YScO3 in Pnma, +1% uniaxial strain along [100] | HSE06 hybrid DFT | computed smallest direct gap: 6.275 eV | median of the optical transition energies: 10.22 eV
monoclinic Ba₆K₃SbAs₂O₃ in #12 | DFT (PBEsol) | computed smallest direct gap: 0.343 eV
tetragonal PbAgSeF in #129, (001) in-plane biaxial strain of +2% | r2SCAN meta-GGA | computed smallest direct gap: 1.909 eV
monoclinic C₈H₂Cl₄O₄ in #12, at 4.5 GPa | HSE06+D3 | computed smallest direct gap: 4.300 eV | hole effective mass mh* harmonically averaged over directions: 2.776 m_e
orthorhombic C₂H₃As in #36 | vdW-DF-cx | computed smallest direct gap: 2.632 eV
orthorhombic VInO₄, +3% biaxial strain parallel to (001), zero out-of-plane strain | r2SCAN meta-GGA | computed smallest direct gap: 3.514 eV
Ga₂InTeSe₂, 2D form | DFT-LDA | computed smallest direct gap: 1.172 eV
triclinic ZrS₂I₂ in #2, (001) in-plane biaxial strain of +1% | rev-vdW-DF2 | computed smallest direct gap: 1.181 eV
monoclinic C₁₈H₁₄N₂O₂Te₂ in #14 | optB88-vdW | computed smallest direct gap: 1.658 eV
cubic BiInCs₂I₆ in #225, (111) in-plane biaxial strain of -1.5% | TPSSh | computed smallest direct gap: 0.905 eV
Ba2AlBiO6 in I4/mmm, on the lattice of Sr2AlBiO6 | HSE06 hybrid DFT | computed smallest direct gap: 2.015 eV
monoclinic Tl₃RbCs₂I₆ in #12, (001) in-plane biaxial strain of -2.4% | HSE06 hybrid DFT | computed smallest direct gap: 3.960 eV | E_strain: 1.845 meV per atom | direction-averaged in-plane stress σip (positive for tension): -0.327 GPa